Calculated properties

Task: estimate the MACE-MPA-0 (machine-learned potential) result for L12 Fe₃Ni [Pm3̄m] ([001] axis strained uniaxially by -0.5%).
Answer: total energy per atom referenced to zero strain 0.044 meV atom⁻¹ and stress along the uniaxial loading direction (positive for tension) -0.237 GPa

Q: What does MACE-MPA-0 (machine-learned potential) give for WO3 [Pm-3m] (+2% uniaxial strain along [001])?
A: The total energy per atom referenced to zero strain is 8.965 meV atom⁻¹ and the stress along the uniaxial loading direction (positive for tension) is 9.716 GPa.

Task: estimate the DFT (PBE) result for a sheet of ZrSnS₄ (ε_biax = -1% in plane).
Answer: total energy per atom referenced to zero strain 2.094 meV atom⁻¹ and avg. in-plane σ_2D (tension > 0) -0.837 N/m

Q: What does DFT (PBEsol) give for cubic Na₃As [Fm3̄m] ([110] axis strained uniaxially by -1%)?
A: The total energy per atom referenced to zero strain is 0.343 meV atom⁻¹ and the stress along the uniaxial loading direction (positive for tension) is -0.298 GPa.

Q: What does DFT (PBE) give for rhombohedral ordered FeGe₀.₂₅Si₀.₇₅ [R3] (-2% (0001) biaxial strain)?
A: The total energy per atom referenced to zero strain is 13.23 meV atom⁻¹ and the mean biaxial stress (tension positive) is -9.368 GPa.

Task: estimate the MACE-MPA-0 (machine-learned potential) result for monoclinic VNb₂TaO₈ [P2/m] (-1.5% (100) biaxial strain).
Answer: total energy per atom referenced to zero strain 3.084 meV atom⁻¹ and mean biaxial stress (tension positive) -2.690 GPa

Task: estimate the PET-MAD-S 1.6 (machine-learned potential) result for tetragonal Hf₃Zr₃TiN₇ [I4mm] (-3.6% (100) biaxial strain).
Answer: total energy per atom referenced to zero strain 43.08 meV atom⁻¹ and mean biaxial stress (tension positive) -17.48 GPa

Q: What does DFT (r2SCAN) give for BN [F-43m] (-2.4% uniaxial strain along [110])?
A: The total energy per atom referenced to zero strain is 10.39 meV atom⁻¹ and the stress along the uniaxial loading direction (positive for tension) is -24.13 GPa.